Calculated properties

compound & space group & system & theory & remark & highest optical phonon frequency at Γ [cm⁻¹] \\
\hline
MnGeN2 & P6_3/mmc, no. 194 & - & r²SCAN & without LO-TO splitting & 748 \\
Y6WO12 & R-3, no. 148 & -1.2% uniaxial deformation along [0001] & PBEsol & without LO-TO splitting & 792 \\